{"formula": "Ga19 N9 P12 Pb2", "sg": "No. 1", "case": "long dopant–dopant distance", "xc": "vdW-DF2", "remark": "doubtful: it includes the strain energy of another functional's geometry", "energy of the pair relative to the two isolated defects [eV]": -0.050}
{"formula": "O9 Pb1 Ti8", "sg": "No. 160", "case": "long dopant–dopant distance", "xc": "GFN1-xTB (tight binding)", "remark": "doubtful: it includes the strain energy of another functional's geometry", "energy of the pair relative to the two isolated defects [eV]": 0.134}
{"formula": "Ag2 As2 Rb4 S7 Se1", "sg": "No. 1", "case": "short dopant–dopant distance", "xc": "PET-OMat-S (machine-learned potential)", "energy of the pair relative to the two isolated defects [eV]": -0.014}
{"formula": "Mg2 N1 S5 Zn4", "sg": "No. 7", "case": "long dopant–dopant distance", "xc": "r²SCAN+D3(BJ)", "energy of the pair relative to the two isolated defects [eV]": -0.257}
{"formula": "C6 Mo1 Nb2 Ta9", "sg": "No. 156", "case": "long dopant–dopant distance", "xc": "CHGNet 0.3.0 (machine-learned potential)", "energy of the pair relative to the two isolated defects [eV]": -0.028}
{"formula": "Ir6 Mo1 Ta5", "sg": "No. 8", "case": "middle dopant pair", "xc": "r2SCAN meta-GGA", "remark": "doubtful: the reference from which the result counts may be unsound", "energy of the pair relative to the two isolated defects [eV]": 0.067}
{"formula": "Au1 Ca3 Ga6 Mg3 Pd5", "sg": "No. 157", "case": "long dopant–dopant distance", "xc": "r²SCAN+SOC", "remark": "doubtful: it includes the strain energy of another functional's geometry", "energy of the pair relative to the two isolated defects [eV]": -0.009}
{"formula": "Al10 Ga13 N25 Pb2", "sg": "No. 1", "case": "long dopant–dopant distance", "xc": "r2SCAN meta-GGA", "remark": "doubtful: the cell isn't fully relaxed", "energy of the pair relative to the two isolated defects [eV]": -0.180}
{"formula": "Cd25Fe2S27", "sg": "R3m", "case": "far pair", "xc": "r2SCAN meta-GGA", "remark": "doubtful: the reference from which the result counts may be unsound", "energy of the pair relative to the two isolated defects [eV]": -0.177}
{"formula": "Fe3 H2 Na3 O22 Se6", "sg": "No. 1", "case": "short dopant–dopant distance", "xc": "PBE0", "remark": "doubtful: it includes the strain energy of another functional's geometry", "energy of the pair relative to the two isolated defects [eV]": -0.275}
{"formula": "Al7 As1 Mn8", "sg": "No. 139", "case": "short dopant–dopant distance", "xc": "r2SCAN meta-GGA", "remark": "doubtful", "energy of the pair relative to the two isolated defects [eV]": -0.293}
{"formula": "Au2 Cd3 Se12 Te6 Zn13", "sg": "No. 1", "case": "long dopant–dopant distance", "xc": "DFT (PBEsol)", "remark": "doubtful: the reference from which the result counts may be unsound", "energy of the pair relative to the two isolated defects [eV]": 0.008}
{"formula": "TiSn3SAsSe6", "sg": "Cm", "case": "far pair", "xc": "rVV10", "remark": "doubtful: the reference from which the result counts may be unsound", "energy of the pair relative to the two isolated defects [eV]": -0.016}
{"formula": "C35 Si33 Zn2", "sg": "No. 146", "case": "long dopant–dopant distance", "xc": "r2SCAN meta-GGA", "energy of the pair relative to the two isolated defects [eV]": -0.214}
{"formula": "Mg7 P1 Te8", "sg": "No. 8", "case": "long dopant–dopant distance", "xc": "TPSS", "remark": "doubtful: it includes the strain energy of another functional's geometry", "energy of the pair relative to the two isolated defects [eV]": -0.189}
{"formula": "Al4 Pt7 Sn1", "sg": "No. 8", "case": "long dopant–dopant distance", "xc": "r²SCAN+SOC", "remark": "doubtful: it includes the strain energy of another functional's geometry", "energy of the pair relative to the two isolated defects [eV]": 1.007}
{"formula": "Sb7 Y1", "sg": "No. 8", "case": "middle dopant pair", "xc": "HSE06 hybrid DFT", "remark": "doubtful: it includes the strain energy of another functional's geometry", "energy of the pair relative to the two isolated defects [eV]": -0.442}
{"formula": "Ge3Bi10Se2Te21", "sg": "P3", "case": "far pair", "xc": "HSE06 hybrid DFT", "remark": "doubtful: it includes the strain energy of another functional's geometry", "energy of the pair relative to the two isolated defects [eV]": -0.177}
{"formula": "Au1 P7 Zn4", "sg": "No. 1", "case": "short dopant–dopant distance", "xc": "r²SCAN+SOC", "remark": "doubtful: it includes the strain energy of another functional's geometry", "energy of the pair relative to the two isolated defects [eV]": -0.658}
{"formula": "Al7 Cd1 In6 Mg2 Sr4", "sg": "No. 111", "case": "long dopant–dopant distance", "xc": "HSE06 hybrid DFT", "remark": "doubtful: it includes the strain energy of another functional's geometry", "energy of the pair relative to the two isolated defects [eV]": 0.142}
{"formula": "Ga2Al9InP6Sb6", "sg": "P1", "case": "middle pair", "xc": "BEEF-vdW", "remark": "doubtful: it includes the strain energy of another functional's geometry", "energy of the pair relative to the two isolated defects [eV]": 0.104}
{"formula": "Al27 Ir8 Ta1", "sg": "No. 12", "case": "middle dopant pair", "xc": "r²SCAN+SOC", "remark": "doubtful: it includes the strain energy of another functional's geometry", "energy of the pair relative to the two isolated defects [eV]": 0.537}
{"formula": "Ga3 In12 N13 Si2", "sg": "No. 1", "case": "short dopant–dopant distance", "xc": "HSE06 hybrid DFT", "remark": "doubtful: it includes the strain energy of another functional's geometry", "energy of the pair relative to the two isolated defects [eV]": -3.298}
{"formula": "Cd1 S2 Se10 Zn11", "sg": "No. 1", "case": "middle dopant pair", "xc": "Stillinger-Weber (force field)", "remark": "doubtful: the cell, or its vacuum, may be too small for this result", "energy of the pair relative to the two isolated defects [eV]": -0.013}
{"formula": "Co1 Ge1 Ni6", "sg": "No. 38", "case": "long dopant–dopant distance", "xc": "HSE06 hybrid DFT", "remark": "doubtful: it includes the strain energy of another functional's geometry", "energy of the pair relative to the two isolated defects [eV]": 0.226}
{"formula": "In6 Re1 Se7", "sg": "No. 1", "case": "middle dopant pair", "xc": "r²SCAN+rVV10", "energy of the pair relative to the two isolated defects [eV]": -0.266}
{"formula": "Co8 Ga7 Ni1", "sg": "No. 65", "case": "middle dopant pair", "xc": "MACE-MPA-0 (machine-learned potential)", "energy of the pair relative to the two isolated defects [eV]": 0.069}
{"formula": "Zr2AlFe7Au2", "sg": "P21", "case": "middle pair", "xc": "SevenNet-l3i5 (machine-learned potential)", "energy of the pair relative to the two isolated defects [eV]": -0.022}
{"formula": "Al1 Ga5 In1 Sb7", "sg": "No. 8", "case": "short dopant–dopant distance", "xc": "DFT (PBEsol)", "energy of the pair relative to the two isolated defects [eV]": -0.015}
{"formula": "In7 Pd8 Ta1", "sg": "No. 65", "case": "middle dopant pair", "xc": "PET-MAD-S 1.6 (machine-learned potential)", "energy of the pair relative to the two isolated defects [eV]": 0.112}
{"formula": "Mo3 N1 S5 Se6 Ta3", "case": "2D slab, long dopant–dopant distance", "xc": "DFT-LDA", "remark": "doubtful: it includes the strain energy of another functional's geometry", "energy of the pair relative to the two isolated defects [eV]": -0.053}
{"formula": "Hg2 S7 Se1 Zn6", "sg": "No. 6", "case": "long dopant–dopant distance", "xc": "r²SCAN+SOC", "remark": "doubtful: it includes the strain energy of another functional's geometry", "energy of the pair relative to the two isolated defects [eV]": -0.012}